First-principles data

1. Co2IrTi (P4/mmm, No. 123): DFT (r2SCAN) on-site magnetic moment m_Ti -0.45 μ_B, on-site magnetic moment m_Co 1.67 μ_B, on-site magnetic moment m_Ir 0.25 μ_B
2. As3Fe2Li3O12 (P21/c, No. 14): r2SCAN+U average Li Bader charge 0.90 e, average Fe Bader charge 2.03 e, average As Bader charge 2.86 e, average O Bader charge -1.28 e
3. MgZr4In (Cmmm): DFT (r2SCAN) C11 95.7 GPa, C12 65.9 GPa, C13 83.1 GPa, C22 111 GPa, C23 63.0 GPa, C33 98.8 GPa
4. Cr3Li3O8Si (R-3m, No. 166): hybrid DFT (HSE06) theoretical smallest direct band-gap energy Eg,dir 5.04 eV